Simulation summary

[PBEsol] supported Fe_5 cluster on a single layer of WSe2, most stable configuration found, no reaction with the surface (remark: the same calculation in r2SCAN+rVV10 missed its lab check; rests on an intact structure that is metastable against reacting with the surface): E_3 + E_2 − EN (adsorbed clusters, N the total number of atoms) = 2.92 eV
[LAK + Boltzmann transport with a constant relaxation time] eta-phase (Nb3Ni2Si), r2SCAN-optimized geometry (remark: the same calculation in r2SCAN missed its lab check on Hall coefficients for a constant mean free path; may not be converged): ordinary low-field Hall coefficient RH at 295 K (negative for electrons) = -0.826 ×10⁻¹⁰ m³/C
[PBE0-D3(BJ)] gaseous Zr(OMe)4(SMe2): molecular dipole moment = 2.05 D, HOMO level = -6.79 eV, calculated frontier orbital energy gap = 6.53 eV, zero point energy = 635.9 kJ mol⁻¹, entropy at 298 K and standard pressure = 653 J/(mol K), ω of the strongest IR band (harmonic) = 1212 1/cm
[HSE06-D3(BJ)//r2SCAN+rVV10] a-HfF4, ligand transfer F* + BCl3 → Cl* + BFCl2, which hands Cl to a top Hf atom (originally bonded to 6 F), surface unit cell of 1.39 nm² (remark: r2SCAN+rVV10 missed its lab check on barriers; a lower path may exist; much of the barrier may be the way back from a partly reacted state; one site of one small amorphous model): ETS relative to the separated reactants = -0.31 eV, backward barrier from the adsorbed product state = 0.34 eV, effective activation energy Ea,eff (largest uphill climb from any state to a later one, desorption included) = 0.21 eV
[HSE06 on r2SCAN geometries] amorphous In-Ga-Zn oxide (In:Ga:Zn = 2:1:3), H atom (neighbours Zn at 1.69 Å (which has 3 O), In at 2.10 Å (4 O); nearest O at 2.75 and 2.83 Å) at an O vacancy holding one H (charge 0; as H on metal; the missing O was bonded to 2 In, 1 Ga and 1 Zn; nearest metals Zn at 2.1 Å, In at 2.2 Å, In at 2.2 Å, Ga at 2.2 Å and Zn at 3.4 Å) (remark: not checked against measurements; a learned potential made the glass; this form is never the stable one in HSE06): isotropic ¹H HFCC = 124 MHz, ¹H A-tensor principal value (smallest by absolute value) = 119 MHz, principal ¹H hyperfine coupling constant of intermediate magnitude = 120 MHz, largest-magnitude principal value of the ¹H hyperfine tensor = 131 MHz
[PBEsol] α-cristobalite SiO2(101) with 4.9 single silanols per nm², band of the symmetric N-C stretch of CH3 bonded to N (mixed with the rock of CH3 bonded to N; one mode per cell) at the reacting site after the step O-Hf(C5H5)(NMe2)2* → O-HfH(C5H5)(NMe2)* + MeN=CH2 (earlier: HfCp(NMe2)3 binds at O-H and loses NMe2 as HNMe2), 1.6 nm² cell (remark: such values missed their lab check in r2SCAN+rVV10; the product may have lower forms): ν̃_harm = 952 1/cm
[r2SCAN+rVV10 on r2SCAN geometries] amorphous Si3N4 with one added Rb atom, net charge +1, Fermi energy at midgap, cell average over ground-state sites (remark: not checked against measurements; a learned potential made the glass; the guest binds to a flaw of the glass in some cells; the glass settled further in some cells): solution energy relative to bulk Rb = -0.41 eV, E_sol vs. isolated Rb atom = -1.24 eV
[a collision-limit estimate on ωB97M-V//PBE0-D3(BJ)] the gas-phase reaction InH2(OMe) → InH(OMe) + H (remark: not checked against measurements): log10(k∞,max/s⁻¹) at 200 °C = -15.4, log10(k∞,max/s⁻¹) at 300 °C = -9.7, log10(k∞,max/s⁻¹) at 400 °C = -5.7
[PBE0-D3(BJ)//ωB97X-D3(BJ)] gaseous Mg(OMe), name: methoxomagnesium (remark: not checked against measurements): IE_v = 7.57 eV, adiabatic ionization potential = 7.50 eV, E(neutral) − E(anion) with both at the neutral equilibrium geometry = 1.07 eV, adiabatic electron affinity = 1.17 eV, VDE of the anion = 1.20 eV
[optB88-vdW//r2SCAN+rVV10] pristine W(110), reaction [C2H5O]* + HfI4 → I* + [C2H5O]HfI3 at a full inhibitor layer of ethanol (bound by EtOH → C2H5O* + ½ H2; 6.7 per nm²), less one molecule per cell,, 1.48 nm² surface unit cell (remark: not checked against measurements; the reference layer relaxed to a lower form): ΔEr for forming the adsorbed products from the non-interacting reactants = -1.61 eV
[RPBE + Boltzmann transport] Hf2PbC MAX phase (remark: the same calculation in r2SCAN missed its lab check): electron mean free path λ along a at 295 K, from the ρλ product and the phonon-limited resistivity = 7.98 nm, phonon-limited electron mean free path at 295 K along the c axis, calculated as ρλ divided by the phonon-limited resistivity = 7.52 nm, current-weighted average electronic mean free path in the a direction at 295 K = 8.41 nm, current-weighted electron mean free path along the c axis at 295 K = 8.10 nm
[ωB97X-D3(BJ)] gaseous W(CO)4(SMe2)⁻, doublet, anion of: tetracarbonyl(dimethyl sulfide)tungsten: ZPE correction = 3.002 eV